1. single Sb adatom at a close-packed step of fcc Co(100): transition-state theory on r2SCAN+rVV10 with RPBE's prefactor (remark: this method missed its lab check on barriers) rate per path of hopping along the step's foot (25 °C) 3.7e+07 s⁻¹, rate per path of hopping along the step's foot (100 °C) 3.3e+08 s⁻¹, rate per path of hopping along the step's foot (250 °C) 4.1e+09 s⁻¹, rate per path of hopping along the step's foot (400 °C) 1.6e+10 s⁻¹
2. a single Zn adatom at a close-packed step of W(110): transition-state theory on PBEsol with r2SCAN+rVV10's prefactor (remark: the same calculation in r2SCAN+rVV10 missed its lab check on barriers) rate per path of hopping along the step's foot (25 °C) 3.1e+06 s⁻¹, rate per path of hopping along the step's foot (100 °C) 4.9e+07 s⁻¹, rate per path of hopping along the step's foot (250 °C) 1.1e+09 s⁻¹, rate per path of hopping along the step's foot (400 °C) 6.4e+09 s⁻¹
3. single Ru adatom at a square-microfacet (A-type) step on the Os(0001) surface: transition-state theory on RPBE with r2SCAN+rVV10's prefactor (remark: the same calculation in r2SCAN+rVV10 missed its lab check on barriers) rate per path of hopping along the step's foot (25 °C) 3.3e-10 s⁻¹, rate per path of hopping along the step's foot (100 °C) 1e-05 s⁻¹, rate per path of hopping along the step's foot (250 °C) 1.3 s⁻¹, rate per path of hopping along the step's foot (400 °C) 920 s⁻¹
4. isolated Ag adatom at a close-packed step edge of Al(100): transition-state theory on PBEsol with r2SCAN+rVV10's prefactor (remark: the same calculation in r2SCAN+rVV10 missed its lab check on barriers) rate per path of hopping along the step's foot (25 °C) 390000 s⁻¹, rate per path of hopping along the step's foot (100 °C) 9.5e+06 s⁻¹, rate per path of hopping along the step's foot (250 °C) 3.6e+08 s⁻¹, rate per path of hopping along the step's foot (400 °C) 2.7e+09 s⁻¹
5. isolated Ti(ads) at step B (triangular microfacet) of Ru(0001): transition-state theory on r2SCAN+rVV10 with PBEsol's prefactor (remark: this method missed its lab check on barriers; the slab's magnetism may be an artefact) rate per path of hopping along the step's foot (25 °C) 4.1e+08 s⁻¹, rate per path of hopping along the step's foot (100 °C) 2.4e+09 s⁻¹, rate per path of hopping along the step's foot (250 °C) 1.7e+10 s⁻¹, rate per path of hopping along the step's foot (400 °C) 5.2e+10 s⁻¹
6. isolated Cu adatom at a close-packed step edge of V(110): transition-state theory on RPBE with PBEsol's prefactor (remark: the same calculation in r2SCAN+rVV10 missed its lab check on barriers) rate per path of hopping along the step's foot (25 °C) 4.4e+08 s⁻¹, rate per path of hopping along the step's foot (100 °C) 2.5e+09 s⁻¹, rate per path of hopping along the step's foot (250 °C) 1.8e+10 s⁻¹, rate per path of hopping along the step's foot (400 °C) 5.4e+10 s⁻¹
7. isolated Cu(ads) at step B (triangular microfacet) of Ag(111): transition-state theory on RPBE with r2SCAN+rVV10's prefactor (remark: the same calculation in r2SCAN+rVV10 missed its lab check on barriers) rate per path of hopping along the step's foot (25 °C) 1.8e+08 s⁻¹, rate per path of hopping along the step's foot (100 °C) 1.2e+09 s⁻¹, rate per path of hopping along the step's foot (250 °C) 1e+10 s⁻¹, rate per path of hopping along the step's foot (400 °C) 3.3e+10 s⁻¹
8. isolated Bi adatom at a close-packed step edge of Nb(110): transition-state theory on PBEsol (remark: the same calculation in r2SCAN+rVV10 missed its lab check on barriers) rate per path of hopping along the step's foot (25 °C) 16000 s⁻¹, rate per path of hopping along the step's foot (100 °C) 640000 s⁻¹, rate per path of hopping along the step's foot (250 °C) 4.3e+07 s⁻¹, rate per path of hopping along the step's foot (400 °C) 4.4e+08 s⁻¹
9. isolated Sn(ads) at step B (triangular microfacet) of Au(111): transition-state theory on RPBE with r2SCAN+rVV10's prefactor (remark: the same calculation in r2SCAN+rVV10 missed its lab check on barriers) rate per path of hopping along the step's foot (25 °C) 2.4e+08 s⁻¹, rate per path of hopping along the step's foot (100 °C) 1.4e+09 s⁻¹, rate per path of hopping along the step's foot (250 °C) 1e+10 s⁻¹, rate per path of hopping along the step's foot (400 °C) 3.1e+10 s⁻¹
10. a single Nb adatom at a close-packed step of Pt(100): transition-state theory on PBEsol with r2SCAN+rVV10's prefactor (remark: the same calculation in r2SCAN+rVV10 missed its lab check on barriers; the adatom is metastable, as it's lower once it enters or rearranges the surface) rate per path of hopping along the step's foot (25 °C) 6.2e-06 s⁻¹, rate per path of hopping along the step's foot (100 °C) 0.025 s⁻¹, rate per path of hopping along the step's foot (250 °C) 310 s⁻¹, rate per path of hopping along the step's foot (400 °C) 57000 s⁻¹
11. single Mg adatom at a square-microfacet (A-type) step on the Zn(0001) surface: transition-state theory on r2SCAN+rVV10 (remark: this method missed its lab check on barriers; only a scale, as the barrier is under 3 kT) rate per path of hopping along the step's foot (250 °C) 3.3e+11 s⁻¹, rate per path of hopping along the step's foot (400 °C) 5.5e+11 s⁻¹
12. single Au adatom at a square-microfacet (A-type) step on the Ti(0001) surface: transition-state theory on PBEsol (remark: the same calculation in r2SCAN+rVV10 missed its lab check on barriers) rate per path of hopping along the step's foot (25 °C) 2.3e+07 s⁻¹, rate per path of hopping along the step's foot (100 °C) 2.2e+08 s⁻¹, rate per path of hopping along the step's foot (250 °C) 2.8e+09 s⁻¹, rate per path of hopping along the step's foot (400 °C) 1.2e+10 s⁻¹
13. single Au adatom at a square-microfacet (A-type) step on the Rh(111) surface: transition-state theory on r2SCAN+rVV10 with PBEsol's prefactor (remark: this method missed its lab check on barriers; the slab's magnetism may be an artefact) rate per path of hopping along the step's foot (25 °C) 400000 s⁻¹, rate per path of hopping along the step's foot (100 °C) 9.2e+06 s⁻¹, rate per path of hopping along the step's foot (250 °C) 3.4e+08 s⁻¹, rate per path of hopping along the step's foot (400 °C) 2.5e+09 s⁻¹
14. single Al adatom at a square-microfacet (A-type) step on the Ni(111) surface: transition-state theory on r2SCAN+rVV10 with RPBE's prefactor (remark: this method missed its lab check on barriers) rate per path of hopping along the step's foot (25 °C) 1.4e+06 s⁻¹, rate per path of hopping along the step's foot (100 °C) 3e+07 s⁻¹, rate per path of hopping along the step's foot (250 °C) 9.8e+08 s⁻¹, rate per path of hopping along the step's foot (400 °C) 6.7e+09 s⁻¹
15. isolated Sb(ads) at step B (triangular microfacet) of Hf(0001): transition-state theory on PBEsol (remark: the same calculation in r2SCAN+rVV10 missed its lab check on barriers) rate per path of hopping along the step's foot (25 °C) 350000 s⁻¹, rate per path of hopping along the step's foot (100 °C) 8.1e+06 s⁻¹, rate per path of hopping along the step's foot (250 °C) 2.9e+08 s⁻¹, rate per path of hopping along the step's foot (400 °C) 2.1e+09 s⁻¹
16. a single Ir adatom at an A step (with a square microfacet) of Re(0001): transition-state theory on PBEsol with r2SCAN+rVV10's prefactor (remark: the same calculation in r2SCAN+rVV10 missed its lab check on barriers) rate per path of hopping along the step's foot (25 °C) 7.7e-12 s⁻¹, rate per path of hopping along the step's foot (100 °C) 4.5e-07 s⁻¹, rate per path of hopping along the step's foot (250 °C) 0.12 s⁻¹, rate per path of hopping along the step's foot (400 °C) 120 s⁻¹
17. isolated Ni adatom at a close-packed step edge of Ta(110): transition-state theory on PBEsol (remark: the same calculation in r2SCAN+rVV10 missed its lab check on barriers) rate per path of hopping along the step's foot (25 °C) 6400 s⁻¹, rate per path of hopping along the step's foot (100 °C) 350000 s⁻¹, rate per path of hopping along the step's foot (250 °C) 3.4e+07 s⁻¹, rate per path of hopping along the step's foot (400 °C) 4.2e+08 s⁻¹